atomic Rh adsorbed on Rh(111) precovered with 9.9 AlCl per nm², A = 1.01 nm² / rev-vdW-DF2 / shortest adsorbate-surface Rh-Rh bond length 2.60 Å